Computed values

## PtAl2 [Fm-3m], Sn on Pt's site, rich limits set by the pure elements or spontaneous vacancies, ignoring other compounds
PBEsol on r²SCAN geometries results
remark: not checked against measurements
solution energy (Pt-rich, Sn from bulk Sn): 2.69 eV
solution energy (Al-rich, Sn from bulk Sn): 0.09 eV

## the reaction Ru(dmpd)2* → Ru(dmpd)* + dmpd* on Ru(0001) precovered with 5.0 O per nm², 1.59 nm² cell, dmpd: 2,4-dimethylpentadienyl
r²SCAN+rVV10//rev-vdW-DF2 results
remark: the same calculation in rev-vdW-DF2 missed its lab check on clean surfaces' barriers; the clean surface's value is doubtful; the clean surface was searched harder than the layer; DFT didn't follow the whole path; it binds differently on the clean surface
energy of the transition state less that on the clean surface, both relative to the gas: 0.49 eV

## ZnSe [F-43m, #216], in shear on (111) along [1-10], other stresses relaxed
DFT-r2SCAN results
strain energy (at 21% shear strain): 66.1 meV/atom
strain energy (at 24.5% shear strain): 87.5 meV/atom
strain energy (at 28% shear strain): 110.8 meV/atom
strain energy (at 31.5% shear strain): 135.6 meV/atom
strain energy (at 35% shear strain): 161.5 meV/atom
strain energy (at 38.5% shear strain): 187.8 meV/atom

## the reactant complex of the gas-phase protolysis AlCl3 + PH3 → Al(PH2)Cl2 + HCl, singlet
PW6B95-D3(BJ)//ωB97X-D3(BJ) results
remark: not checked against measurements
enthalpy at 298 K relative to the separated reactants: -78.5 kJ/mol